Cu(P(CH3)3)(acac) adsorbed on Cu(111), acac: acetylacetonate by rev-vdW-DF2 -> d_min(Cu_ads-Cu_surf) 2.43 angstrom, d_min(C–Cu), adsorbate C to surface Cu 2.27 angstrom, largest C-C bond length inside the adsorbate 1.51 angstrom, max. Cu-O bond length (adsorbate) 2.10 angstrom, length of the C–O bond in the adsorbed state 1.26 angstrom, length of the Cu–P bond in the adsorbed state 2.23 angstrom